ZrLa₃K₃Se₈ in R-3m | HSE06 | calculated band gap 2.5 eV
Np₂MnCl₈ in C2/m | HSE06 | calculated band gap 3.4 eV